Computed values

With PBE0-D3(BJ)//ωB97X-D3(BJ), we obtain for gaseous Mo(acac)2⁻ (quartet, rearranged, anion of: bis(acetylacetonato)molybdenum) (remark: the doublet is spin-contaminated, so the true gap may differ much; a ground state's spin is unsure) an electronic spin-state splitting E_doublet − E_quartet of -0.02 eV.
Calculations on gaseous MoHCl3⁻ (quartet, anion of: trichlorohydridomolybdenum) with r²SCAN-D4//ωB97X-D3(BJ) (remark: the doublet is spin-contaminated, so the true gap may differ much) yield an electronic spin-state splitting E_doublet − E_quartet of 0.55 eV.
Calculations on gaseous Ru(NH2)2⁻ (quartet, anion of: diamidoruthenium) with ωB97M-V//ωB97X-D3(BJ) (remark: a structure keeps a stray imaginary mode) yield an electronic spin-state splitting E_doublet − E_quartet of 0.27 eV.
With B2GP-PLYP-D3(BJ)//ωB97X-D3(BJ), we obtain for gaseous Ti(NH2) (name: amidotitanium) (remark: the doublet is spin-contaminated, so the true gap may differ much) an electronic spin-state splitting E_doublet − E_quartet of 0.38 eV.